Computed values

[r2SCAN+rVV10] amorphous SiO2 surface with an OH density of 4.1 nm⁻², reaction O-H* + MoOCl4 → O-MoOCl3* + HCl at a full inhibitor layer of (dimethylamino)trimethylsilane (bound by SiMe3(NMe2) + H* → SiC3H9* + C2H7N; 2.8 per nm²), less one molecule per cell,, simulation cell cross-section 1.45 nm² (remark: one patch of a glass that a learned potential made; the slab has a lower form): H–Cl distance between the reacting atoms in the transition state = 1.53 Å, Mo–O distance between the reacting atoms in the transition state = 2.03 Å, O–H distance between the reacting atoms in the transition state = 1.22 Å, Mo–Cl distance between the reacting atoms in the transition state = 2.85 Å